{"formula": "SF6 adsorbate on the clean (110) face of rutile-structured TiO2", "case": "coverage 0.87 per nm², intact", "xc": "r2SCAN+rVV10", "surface deformation energy [eV]": 0.02, "deformation energy of the adsorbate [eV]": 0.04, "interaction energy of the strained adsorbate and surface in the distortion/interaction analysis [eV]": -0.55, "nonlocal correlation contribution to the adsorption energy (dispersion) [eV]": -0.30}
{"formula": "tetragonal (P42/nmc) Hf0.5Zr0.5O2 with Al on 12.5% of the cation sites and compensating vacancies on 3.12% of the O sites", "case": "clamped to the polar phase's (001) plane at +2% biaxial strain, in its own lowest orientation, one quasi-random Hf14Zr14Al4O62 cell", "xc": "r2SCAN+rVV10", "remark": "this method missed its lab check; the tetragonal cell is distorted, and is tetragonal only on average", "mean static dielectric constant at fixed strain": 26.0, "static ε^S_33 in the film frame, with the fourfold axis in the film plane": 28.0, "minimum principal value of the static relative permittivity tensor at fixed strain": 20.1, "middle principal static relative permittivity at fixed strain": 28.2, "highest principal component of the static clamped-strain permittivity": 29.6}